Computed values

WC gives palladium tin antimonide (PdSnSb) [No. 216] (on the lattice of NiSnSb) a density of states within about 0.2 eV of the Fermi energy of 0.559 states/eV per atom and a Fermi-surface average of vF of 7.397 10⁵ m/s. DFT-r2SCAN predicts that tantalum niobium vanadium carbide (TaNb2VC4) [No. 156] has a ρ of 7.850 g/cm3, a mean nearest-neighbour distance of 2.094 Å, a unit cell dimension a of 3.626 Å, a length of lattice vector c of 8.655 Å and a mean bond length between the V site and its 4 nearest neighbours of 2.096 Å. PET-OMat-S (machine-learned potential) gives thallium magnesium yttrium chloride (TlMgYCl6) [No. 149] a bulk modulus of 17 GPa. DFT-PBEsol predicts that HInSe2 [No. 160] has a computed minimum direct band gap of 0.978 eV. DFT (LDA) gives Mg2ScSn intermetallic [No. 123] a lowest optical-branch frequency at the BZ center (negative for an imaginary mode) of 147.1 cm⁻¹. MS2 gives cesium silver titanium telluride (Cs2Ag2TiTe4) [No. 21] (remark: doubtful: it includes the strain energy of another functional's geometry) a heat of formation of -0.76 eV atom⁻¹. BLYP gives MgCdTe2 [P-4m2] a computed minimum direct band gap of 1.126 eV. MACE-MPA-0 (machine-learned potential) gives yttrium copper oxide (Y2CuO2) [No. 139] (on the lattice of Y2AuO2) a lowest optical-branch frequency at the BZ center (negative for an imaginary mode) of 43.89 cm⁻¹. DFT-r2SCAN gives thallium cadmium zinc fluoride (Tl2CdZnF6) [No. 123] (at 6 GPa) a relative volume change of -6.553 %. r²SCAN+D3(BJ) gives niobium rhenium molybdenum selenide (NbReMo2Se8) [No. 25] (remark: without LO-TO splitting) a maximum zone-center phonon frequency (no LO-TO splitting) of 332 cm⁻¹. SevenNet-l3i5 (machine-learned potential) predicts that Sn4Se2STe [Cmmm] has a bulk modulus of 48 GPa. WC predicts that calcium indium oxide (Ca3InO) [No. 221] (at 4 GPa) has a cell volume per atom of 20.9 A^3/atom. AM05 predicts that TiNbZn2 [P4/mmm] has a density of states within about 0.2 eV of the Fermi energy of 0.702 states/eV per atom and a Fermi-surface average of vF of 3.889 10⁵ m/s. MACE-MPA-0 (machine-learned potential) predicts that Zr5CN4 [P-6m2] has a bulk modulus of 235 GPa. MS-PBEl predicts that 1T-silicon ditelluride (remark: doubtful) has a density of states within about 0.2 eV of the Fermi energy of 0.423 states/eV per atom. optB88-vdW predicts that In2Li2STe3 [No. 5] has a direction-averaged hole mass mh (harmonic mean) of 0.366 m_e. DFT-r2SCAN predicts that chalcopyrite AgSe2Tl [No. 122] (-1.5% biaxial strain in the (100) plane) has a length of lattice vector c of 12.09 Å, a ρ of 6.724 g/cm3, a mean nearest-neighbour distance of 2.649 Å, a shortest center-to-vertex distance in the Se coordination polyhedron of 2.633 Å, a longest center-to-vertex distance in the Se coordination polyhedron of 2.690 Å and a strain component in the direction normal to (100) of 2.265 %. DFT-HSE06 predicts that Ag2AuSbTe4 [I-42m] has a computed electronic band gap of 0.00 eV. PET-OMat-S (machine-learned potential) gives AuCu3Zn4 intermetallic [No. 123] (remark: without LO-TO splitting) a maximum zone-center phonon frequency (no LO-TO splitting) of 198 cm⁻¹. rVV10 predicts that Pt2S2Se4Zr [No. 156] has a heat of formation of -0.75 eV atom⁻¹. DFT-r2SCAN gives Hf2WAu [P4/mmm] (remark: without LO-TO splitting) a maximum zone-center phonon frequency (no LO-TO splitting) of 166 cm⁻¹. DFT-HSE06 gives TiPdAu intermetallic [No. 107] (-1% biaxial strain in the (110) plane) a computed electronic band gap of 0.00 eV. DFT-r2SCAN gives FePd7 intermetallic [No. 225] a density of states within about 0.2 eV of the Fermi energy of 1.022 states/eV per atom, a spin polarization near EF of -59.25 % and a largest local magnetic moment (spin contribution) of 3.635 Bohr magnetons. HISS+SOC predicts that NbPt [Pmma] has a cell volume per atom of 15.9 A^3/atom.